First-principles data

We ran r²SCAN+rVV10 on Ni(111) deposited on rock salt-type NaF(110) and found that its equilibrium interfacial distance d$_{0}$ is 2.30 Å.

We ran r²SCAN+rVV10 on Rh(111) deposited on MnP-type PdSi(111) and found that its equilibrium interfacial distance d$_{0}$ is 1.72 Å.

When Ag(111) on Mo2C(101) (ζ-Fe2N structure) is calculated with r²SCAN+rVV10, the equilibrium interfacial distance d$_{0}$ is 2.05 Å.

When Ni(111) deposited on berlinite-type GaPO$_{4}$(01$\bar{1}$2) is calculated with r²SCAN+rVV10, the equilibrium interfacial distance d$_{0}$ is 1.75 Å.

We ran r²SCAN+rVV10 on Nb(110) deposited on bixbyite-type Y$_{2}$O$_{3}$(110) and found that its equilibrium interfacial distance d$_{0}$ is 2.31 Å.

We ran r²SCAN+rVV10 on Co(0001) on ZrSiO4(101) (zircon structure) and found that its equilibrium interfacial distance d$_{0}$ is 2.17 Å.

We ran r²SCAN+rVV10 on Co(0001) deposited on rutile-type MgF$_{2}$(100) and found that its equilibrium interfacial distance d$_{0}$ is 2.20 Å.

We ran r²SCAN+rVV10 on Ir(111) on V-ended V3Si(001) (A15 structure) and found that its equilibrium interfacial distance d$_{0}$ is 1.68 Å.

We ran r²SCAN+rVV10 on Ru(0001) deposited on orthorhombic perovskite-type CaTiO$_{3}$(100) and found that its equilibrium interfacial distance d$_{0}$ is 1.64 Å.

When Na(110) deposited on BaO-terminated cubic perovskite-type BaTiO$_{3}$(001) is calculated with r²SCAN+rVV10, the equilibrium interfacial distance d$_{0}$ is 2.84 Å.

When RuAl(110) deposited on Sr-terminated orthorhombic perovskite-type SrHfO$_{3}$(010) is calculated with r²SCAN+rVV10, the equilibrium interfacial distance d$_{0}$ is 2.43 Å.

We ran r²SCAN+rVV10 on Pt(001) deposited on scheelite-type HfGeO$_{4}$(001) and found that its equilibrium interfacial distance d$_{0}$ is 2.08 Å.

We ran r²SCAN+rVV10 on Y(0001) deposited on rock salt-type ScN(001) and found that its equilibrium interfacial distance d$_{0}$ is 2.35 Å.

We ran r²SCAN+rVV10 on AgMg(110) deposited on wurtzite-type AlN(10$\bar{1}$0) and found that its equilibrium interfacial distance d$_{0}$ is 2.30 Å.

When Ir(111) deposited on In$_{2}$O$_{3}$(0001) (corundum type) is calculated with r²SCAN+rVV10, the equilibrium interfacial distance d$_{0}$ is 2.36 Å.

When Au(001) deposited on rock salt-type NaF(001) is calculated with r²SCAN+rVV10, the equilibrium interfacial distance d$_{0}$ is 2.99 Å.

When Cu(111) deposited on Si$_{3}$N$_{4}$(0001) (β-silicon nitride type) is calculated with r²SCAN+rVV10, the equilibrium interfacial distance d$_{0}$ is 1.57 Å.

When Pd(111) deposited on Hf-terminated orthorhombic perovskite-type SrHfO$_{3}$(010) is calculated with r²SCAN+rVV10, the equilibrium interfacial distance d$_{0}$ is 2.13 Å.

When Rh(111) deposited on Si$_{3}$N$_{4}$(0001) (α-silicon nitride type) is calculated with r²SCAN+rVV10, the equilibrium interfacial distance d$_{0}$ is 1.76 Å.

When Pb(111) deposited on rhombohedral perovskite-type LaAlO$_{3}$(10$\bar{1}$0) is calculated with r²SCAN+rVV10, the equilibrium interfacial distance d$_{0}$ is 2.27 Å.

We ran r²SCAN+rVV10 on Au(001) deposited on C(0001) (graphite type) and found that its equilibrium interfacial distance d$_{0}$ is 3.32 Å.

We ran r²SCAN+rVV10 on Tl(0001) deposited on orthorhombic perovskite-type YAlO$_{3}$(001) and found that its equilibrium interfacial distance d$_{0}$ is 2.46 Å.

When Ti(0001) deposited on fluorite-type PbF$_{2}$(110) is calculated with r²SCAN+rVV10 (remark: the interface didn't stay intact), the equilibrium interfacial distance d$_{0}$ is 1.13 Å.

We ran r²SCAN+rVV10 on In(101) deposited on lithiophosphate-type Li$_{3}$PO$_{4}$(110) and found that its equilibrium interfacial distance d$_{0}$ is 2.70 Å.